DFT results

the elementary step CH2C(O)CHCC* + O* → CHC(O)CHCC* + OH* on Rh(100) was studied in harmonic transition-state theory on r²SCAN+rVV10//rev-vdW-DF2 (remark: the same calculation in rev-vdW-DF2 missed its lab check on barriers; the barrier may be too low, as DFT didn't follow the whole path), where its base-10 logarithm of the per-site forward rate constant in s⁻¹ at 200 °C and unit coverages equals -2.8, its base-10 logarithm of the per-site forward rate constant in s⁻¹ at 300 °C and unit coverages equals -0.2, its base-10 logarithm of the per-site forward rate constant in s⁻¹ at 400 °C and unit coverages equals 1.6 and its log10 of the reverse rate constant in s⁻¹ at 300 °C, per site at unit coverages equals 3.2.
Within harmonic transition-state theory on optB88-vdW//rev-vdW-DF2, the reaction Hf(NH2)CpCl3* + H* → Hf(NH2)CpCl2* + HCl* on Hf/N-terminated HfN(100) (remark: the same calculation in rev-vdW-DF2 missed its lab check on barriers; a reactant or product has no intact minimum) is found to have a base-10 logarithm of the per-site forward rate constant in s⁻¹ at 200 °C and unit coverages of -24.4, a base-10 logarithm of the per-site forward rate constant in s⁻¹ at 300 °C and unit coverages of -17.9 and a base-10 logarithm of the per-site forward rate constant in s⁻¹ at 400 °C and unit coverages of -13.2.
Within harmonic transition-state theory on rev-vdW-DF2, the reaction Ru(C6H6)(tmm)* → Ru(tmm)* + C6H6* on Ru(0001) precovered with 10.1 H per nm² (1.59 nm² cell, tmm: trimethylenemethane) (remark: this method missed its lab check on clean surfaces' barriers; the search may have missed a lower arrangement of the layer; DFT didn't follow the whole path; may be too fast, as any rise to the separated fragments isn't counted) is found to have a log10 of the forward rate coefficient in s⁻¹ at 200 °C of 1.8, a log10 of the forward rate coefficient in s⁻¹ at 300 °C of 3.7 and a log10 of the forward rate coefficient in s⁻¹ at 400 °C of 5.0.
Within harmonic transition-state theory on r²SCAN+rVV10//rev-vdW-DF2, the reaction CH2C* → CH2* + C* on Al-terminated Ni2Al3(10-11) (remark: the same calculation in rev-vdW-DF2 missed its lab check on barriers) is found to have a log10 of the forward rate coefficient in s⁻¹ at 200 °C of -5.5, a log10 of the forward rate coefficient in s⁻¹ at 300 °C of -2.2, a log10 of the forward rate coefficient in s⁻¹ at 400 °C of 0.2 and a log10 of the reverse rate constant in s⁻¹ at 300 °C, per site at unit coverages of -6.6.